| formula | symmetry | theory | result |
|---|---|---|---|
| Sn2Nb | I4/mcm | PBEsol | electronic DOS in a window of about ±0.2 eV centered on the Fermi energy 0.636 states/eV per atom |
| InTi4GeN2 | P-6m2 | r²SCAN | electronic DOS in a window of about ±0.2 eV centered on the Fermi energy 0.522 states/eV per atom |
| Pt2ZrS5Se | P3m1 | vdW-DF3-opt2 | electronic DOS in a window of about ±0.2 eV centered on the Fermi energy 0.131 states/eV per atom |
| InHgBa2 | Fm-3m | LDA | electronic DOS in a window of about ±0.2 eV centered on the Fermi energy 0.689 states/eV per atom; ⟨vF⟩ 5.279 10⁵ m/s |